[PBEsol] otherwise H-terminated Si(110), band of the symmetric C-H stretch of CH3 bonded to Si (one mode per cell) at the reacting site before the step SiH2CH3* → SiH* + CH4(g) (at two bonded surface atoms (Si-SiH2CH3 and Si-H)), in-plane cell area of 1.3 nm²: harmonic frequency = 2953 1/cm
[ωB97M-V//ωB97X-D3(BJ)] gaseous Hf(MeCp)2, name: bis(methylcyclopentadienyl)hafnium (remark: a ground state's spin is unsure): spin multiplicity of the lowest electronic state = 3